Calculated properties

the gas-phase dissociative ionization e⁻ + AlH2(NMe3) → AlH(NMe3) + H⁺ + 2 e⁻ was studied in r²SCAN-D4//ωB97X-D3(BJ) (remark: not checked against measurements), where its thermochemical threshold energy at 0 K equals 16.36 eV.